- unsupported (001) nanosheet comprising 6 cationic layers of orthorhombic Pca21-Hf0.5Zr0.5O2, polar axis c, Hf and Zr in alternate planes, 1×2 cell, with 2 × (OH⁻ added on the positive face and H⁺ added on the negative face), doped with 1 Ta for Hf and 1 N for O per 53 Å² cell, dopants in the outermost cation layer at the polarization's negative face: LDA on r2SCAN+rVV10 geometries (remark: the same calculation in r2SCAN+rVV10 missed its lab check) E_seg relative to the middle of the film (negative means favorable) -0.946 eV per Ta
- a free-standing (101) film of 6 cation layers cut from tetragonal (P42/nmc) ZrO2, indexed on a 3.6 × 3.6 × 5.2 Å cell, bare, doped with 1 Ta for Zr and 1 N for O per 45 Å² cell, dopants in the second cation layer: r2SCAN on r2SCAN+rVV10 geometries (remark: the same calculation in r2SCAN+rVV10 missed its lab check) E_seg relative to the middle of the film (negative means favorable) -0.208 eV per Ta